Q: What does r²SCAN give for CsRbCdSnTe4 (I222)?
A: The average volume per atom is 39.1 Å³ per atom.

Task: estimate the rVV10 result for Ge(Pt) in rhombohedral PtTe (R-3m) (substitution level 1/14).
Answer: ΔE_sub 0.97 eV

Task: estimate the HISS result for a (100) slab of tetragonal BeAg2SnS4 (I-42m) (film 7.9 angstroms in thickness).
Answer: electron affinity (EA) 4.35 eV

Task: estimate the r²SCAN result for Cd(Al) (site 2 of 2) in rhombohedral Sc2GaAl2N5 (R3m) (substitution level 1/8).
Answer: lattice constant a 3.057 Å, unit-cell parameter c 36.97 Å, mean distance between the dopant and its 6 nearest neighbours 2.241 Å and per-atom volume change ΔV/V0 2.493 %

Task: estimate the AM05 result for tetragonal Hg2SnGeP4 (I-4) (remark: doubtful: it includes the strain energy of another functional's geometry).
Answer: ΔHf -0.10 eV per atom

Q: What does GGA-PBEsol give for a (110) film of K2Li2SnTe4 (about 9 Å thick (on the ordered crystal's own axes), with S for the outermost Te)?
A: The mean distance to the closest neighbouring atom is 2.754 Å, the distance between the outermost atomic planes is 7.256 Å and the nearest-neighbour distance from a substitution site to the rest of the slab is 2.386 Å.

Task: estimate the r²SCAN+SOC result for Vac(Pd)[0] (3-fold site) in triclinic Pd5S2 (P-1) (28-atom simulation cell).
Answer: density of states within about 0.4 eV of the Fermi energy 0.572 states/eV per atom

Task: estimate the GGA-PBEsol result for a film with its surfaces parallel to the (101) planes of Ti4SiBi2 (thickness ≈ 9 Å, indices referred to the ordered cell, Sc substituted for the outermost Ti).
Answer: mean distance to the closest neighbouring atom 2.617 Å, distance between the outermost atomic planes 8.088 Å and nearest-neighbour distance from a substitution site to the rest of the slab 2.599 Å